Simulation summary

Within r2SCAN with semicore states, an In atom (bonded to 5 O at 2.04 to 2.34 Å) in amorphous In-Zn-O with In:Zn = 1:1 (defect-free quenched configuration #3) (remark: such values missed their lab check, which had only other elements; a learned potential made the glass) is found to have a ¹¹⁵In NQCC (C_Q) of -307 MHz.